DFT results

[ωB97M-V/SMD//B3LYP-D4] the third intermediate in the aqueous cleavage of the Ge-O bond of Ge(OH)F2-OGe(OH)3 (a cluster model of GeO2) by HF2⁻, 3 further explicit waters, etchant at 1 mol/L, associative path; at this point: adduct: WBI of the Ge–O bond to the leaving group = 0.69, net atomic charge of the leaving O from IAO population analysis = -0.92 e
[r2SCAN] In-Ga-Zn oxide (amorphous, 1:1:2 metal atomic ratio), O atom (bonded to 2 In and 2 Zn; 2.74 Å from the defect) at an O vacancy with one H 3.1 Å away (charge -1; as H on metal; the missing O was bonded to 1 In, 1 Ga and 2 Zn; the metals nearest to the vacant site are In at 1.7 Å, In at 2.1 Å, Zn at 2.2 Å, Ga at 2.7 Å and Zn at 3.2 Å) (remark: such values missed their lab check; a learned potential made the glass; metals trap two of the electrons, and in HSE06 such forms are almost never as stable as charge +1; includes a lasting rearrangement of the glass): ¹⁷O NMR quadrupolar coupling parameter C_Q = -2.75 MHz, η (EFG) = 0.56
[RPBE] 5-atom In cluster on bare C54 TiSi2, (001) face, lowest-lying isomer found, unreacted with the support (remark: the same calculation in r2SCAN+rVV10 missed its lab check; rests on an intact structure that is metastable against reacting with the surface; the thin slab distorts; the surface is metastable, as it has a lower form): Eb/n relative to isolated adatoms (positive = attractive) = 0.17 eV, ΔE for detaching one adatom to infinite separation on the surface = 0.22 eV, energy to split into supported clusters of 3 and 2 atoms = 0.15 eV
[transition-state theory on HSE06-D3(BJ)//r2SCAN+rVV10 with a ωB97M-V cluster correction] a-SiO2 (1.4 free OH nm⁻²), etch step (*O)3Si(OH) + HF(g) + HF(g) → (*O)2SiF(OH) + *OH + HF(g) (HF breaking the Si-O back bond, with a second HF as the proton's relay), initial d(Si-O) = 1.62, 1.63, 1.65, 1.66 Å at the reacting Si, 1.66 Å bond broken, cell area 1.45 nm² (remark: r2SCAN+rVV10 missed its lab check on barriers; a higher saddle may lie on the way; one patch of a glass that a learned potential made; one site of one small amorphous model; the barrier may be largely the molecule's release from another site; the surface is metastable, as it has a lower form): log10 k (k in s⁻¹, reaction from the adsorbed state, 25 °C) = -5.9, log10 k (k in s⁻¹, reaction from the adsorbed state, 250 °C) = 2.3, log10 k (k in s⁻¹, reaction from the adsorbed state, 600 °C) = 6.6